Simulation summary

- 3C-SiC, point defect Cl_C, 3C polytype, charge +2, spin 1/2, about Td symmetry, nucleus: Si with 3 C at 1.82 Å and 1 Cl at 2.31 Å, with the most spin, mean of 4 alike: PBEsol on HSE06 geometries (remark: the cell is far too small for this state; the isotropic part lacks core polarization) Si-29 contact hyperfine constant -11.4 MHz, ²⁹Si dipolar hyperfine coupling T (A∥ = a_iso + 2T) -6.27 MHz